Task: estimate the r2SCAN result for monoclinic In2PAs (space group Pm, no. 6).
Answer: V/N 27 Å³/atom

Q: What does CHGNet 0.3.0 (machine-learned potential) give for Ti2Rh3Co3 (space group P-4m2) (+0.5% biaxial strain in the (001) plane)?
A: The V/N is 13 Å³/atom.

Q: What does AM05 give for monoclinic In5Ga3Te8 (space group C2, no. 5)?
A: The V/N is 31 Å³/atom.

Q: What does GFN1-xTB (tight binding) give for orthorhombic InGa2N3 (space group Cmc21, no. 36)?
A: The V/N is 14 Å³/atom.

Task: estimate the PET-MAD-S 1.6 (machine-learned potential) result for trigonal Ga3Al3N5P (space group P3m1, no. 156).
Answer: V/N 12 Å³/atom

Task: estimate the r²SCAN+D3(BJ) result for trigonal W3NbS4Te4 (space group P3m1, no. 156) ((0001)-plane biaxial strain: +1.2%).
Answer: V/N 22 Å³/atom

Task: estimate the PBEsol result for orthorhombic SrPbHf2O6 (space group Amm2, no. 38).
Answer: V/N 14 Å³/atom

Q: What does SevenNet-0 (machine-learned potential) give for tetragonal PbTi2ZrO6 (space group P4/mmm, no. 123)?
A: The V/N is 12 Å³/atom.